Computed values

tetragonal LiAgCrO4 (lithium silver chromium oxide) in I-4, No. 82, uniaxial [001] strain of +1.2%
functional: WC
average volume per atom: 14.4 Å³/atom

hexagonal intermetallic CaGaSn in P63/mmc, No. 194, under 3 GPa
functional: DFT-PBEsol
density of states N(E) averaged over approximately EF ± 0.4 eV: 0.169 states/eV per atom

monoclinic intermetallic Cu3Al5 in C2/m, No. 12, under 4 GPa
functional: optB86b-vdW
density of states N(E) averaged over approximately EF ± 0.2 eV: 0.319 states/eV per atom

Ti2CdI4 in C2/m
functional: DFT-r2SCAN
lattice parameter a: 19.97 Å
cell length b: 3.735 Å
c lattice constant: 6.679 Å
calculated density: 4.773 g/cm3
average distance from each atom to its closest neighbor: 2.930 Å
lattice angle β of the conventional cell: 91.43 °